{"formula": "AuCuSnBi", "sg": "P3m1", "case": "(11-20) surface, 6.7 Å film", "xc": "DFT (PBE)", "density of states within about 0.2 eV of the Fermi level [states/eV per atom]": 0.529}
{"formula": "Zn2Al5", "sg": "C2/m", "case": "(100) slab, 14.1 Å slab", "xc": "DFT (PBE)", "density of states within about 0.2 eV of the Fermi level [states/eV per atom]": 0.378}
{"formula": "rhombohedral Sb", "sg": "R-3m", "case": "(0001) slab, 11.1 Å slab", "xc": "DFT-LDA", "remark": "doubtful", "density of states within about 0.2 eV of the Fermi level [states/eV per atom]": 0.079}
{"formula": "NbSSe", "sg": "P3m1", "case": "sheet, 4L", "xc": "PBE+D3(BJ)", "density of states within about 0.2 eV of the Fermi level [states/eV per atom]": 0.585}
{"formula": "W2Mo", "sg": "P-3m1", "xc": "DFT (PBE)", "density of states within about 0.2 eV of the Fermi level [states/eV per atom]": 0.495, "mean Fermi velocity [10⁵ m/s]": 7.987}
{"formula": "TiAu2", "sg": "I4/mmm", "case": "(001) slab, 4.2 Å slab", "xc": "WC", "density of states within about 0.2 eV of the Fermi level [states/eV per atom]": 1.300, "spin polarisation near the Fermi level [%]": 7.71, "largest spin moment on one atom [μB]": 0.322}
{"formula": "NiRu", "sg": "P4/mmm", "case": "(110) slab, 10.9 Å slab", "xc": "LDA (VWN)", "density of states within about 0.2 eV of the Fermi level [states/eV per atom]": 1.536}
{"formula": "In2NP", "sg": "R3m", "xc": "DFT (r2SCAN)", "density of states within about 0.2 eV of the Fermi level [states/eV per atom]": 0.098}
{"formula": "La2Sn", "sg": "P6_3/mmc", "xc": "DFT (r2SCAN)", "density of states within about 0.2 eV of the Fermi level [states/eV per atom]": 1.631}
{"formula": "LiTiO2", "sg": "P4/mmm", "xc": "AM05", "density of states within about 0.2 eV of the Fermi level [states/eV per atom]": 0.287, "mean Fermi velocity [10⁵ m/s]": 5.442}
{"formula": "C11b NbSi2", "case": "(001) slab, 4.1 Å slab", "xc": "DFT (PBEsol)", "density of states within about 0.2 eV of the Fermi level [states/eV per atom]": 0.761}
{"formula": "NiAs-type SnCu", "xc": "DFT (PBE)", "density of states within about 0.2 eV of the Fermi level [states/eV per atom]": 0.332, "mean Fermi velocity [10⁵ m/s]": 11.06}
{"formula": "FeNiTlS2", "sg": "I-4m2", "case": "(100) slab, 5.5 Å slab", "xc": "DFT (PBEsol)", "remark": "not the ground state", "density of states within about 0.2 eV of the Fermi level [states/eV per atom]": 0.505, "spin polarisation near the Fermi level [%]": -28.50, "largest spin moment on one atom [μB]": 0.406}
{"formula": "BaZn2Ga2", "sg": "P4/nmm", "case": "(100) slab, 6.8 Å slab", "xc": "DFT (PBE)", "density of states within about 0.2 eV of the Fermi level [states/eV per atom]": 0.667}
{"formula": "SnHgSeTe", "sg": "R3m", "case": "sheet, 4L", "xc": "PBE+D3(BJ)", "density of states within about 0.2 eV of the Fermi level [states/eV per atom]": 0.172}
{"formula": "ordered Hf0.5Zr0.5N", "sg": "P4/mmm", "case": "(110) slab, 11.4 Å slab", "xc": "WC", "density of states within about 0.2 eV of the Fermi level [states/eV per atom]": 0.322}